First-principles data

monoclinic HfO2 (P21/c), Ca on Hf's site next to interstitial Cu, in its lowest form at each charge / r2SCAN (remark: not checked against measurements) / E(0/-1) - E_VBM 2.29 eV / ∂(ε(0/-1) − E_VBM)/∂P 8 meV/GPa / pressure coefficient of the depth of the (0/-1) charge transition level below the conduction band edge -3 meV/GPa